revPBE run on tantalum vanadium niobium telluride (TaVNbTe6) (space group Cm) (remark: doubtful: it includes the strain energy of another functional's geometry) finished: mixing energy relative to Ta2NbTe6 and V2NbTe6 in the C2/m structure = 1.529 meV atom⁻¹